Computed values

SnPbHgO2Cl2 (Cm) / MACE-MPA-0 (machine-learned potential) / ΔEf -1.10 eV atom⁻¹
SrSn2 (P-3m1) / PET-MAD-S 1.6 (machine-learned potential) / ΔEf -0.61 eV atom⁻¹
Zn2Cu3Ge (R-3m) / LDA / ΔEf 0.04 eV atom⁻¹
Sc2GeO5 (Cmc21) / TM (remark: doubtful: it includes the strain energy of another functional's geometry) / ΔEf -2.86 eV atom⁻¹
NbBSe (R-3m) / HSE06+D3(BJ) / ΔEf -1.00 eV atom⁻¹
CsRbPdF4 (Pmmm) / r²SCAN / ΔEf -2.38 eV atom⁻¹
BaAu (R-3m) / LDA / ΔEf -0.59 eV atom⁻¹
Ru3PtAl4 (Pmmm) / HSE06 (remark: doubtful: it includes the strain energy of another functional's geometry) / ΔEf -1.03 eV atom⁻¹
GePb9 (R3m) / PET-OMat-S (machine-learned potential) / ΔEf 0.30 eV atom⁻¹
Co2B (C2/m) / AM05 (remark: doubtful: it includes the strain energy of another functional's geometry) / ΔEf -0.26 eV atom⁻¹
PdAg3N (Pm-3m) / r²SCAN / ΔEf 0.48 eV atom⁻¹
GeSi6C7 (R3m) / GGA-PBEsol / ΔEf -0.17 eV atom⁻¹
Cs2CoRhS4 (Imm2) / BEEF-vdW (remark: doubtful: it includes the strain energy of another functional's geometry) / ΔEf -0.74 eV atom⁻¹
Ti3AlB4 (Pmmm) / r2SCAN+rVV10 (remark: doubtful: it includes the strain energy of another functional's geometry) / ΔEf -0.92 eV atom⁻¹
Fe6AlGaGe4 (Immm) / HSE06 / ΔEf -0.02 eV atom⁻¹
Rh2CdLi3 (Cmmm) / GGA-PBEsol / ΔEf -0.16 eV atom⁻¹
Y2Ag2Ga (Cmmm) / HSE06 / ΔEf -0.40 eV atom⁻¹
Ca2AlSi3 (Imm2) / PET-OMat-S (machine-learned potential) / ΔEf -0.37 eV atom⁻¹
Sr2GaO4 (I4/mmm) / r²SCAN / ΔEf -2.43 eV atom⁻¹
K2PdS2 (Immm) / PET-OMat-S+D3(BJ) (machine-learned potential) / ΔEf -1.03 eV atom⁻¹
ZrNi4In (F-43m) / r²SCAN / ΔEf -0.38 eV atom⁻¹
Ga2Al2P3Bi (P3m1) / GGA-PBEsol / ΔEf -0.27 eV atom⁻¹
PbSi6C7 (I-4m2) / GGA-PBEsol / ΔEf 0.06 eV atom⁻¹
Y2CuAl3 (Cm) / HSE06 / ΔEf -0.53 eV atom⁻¹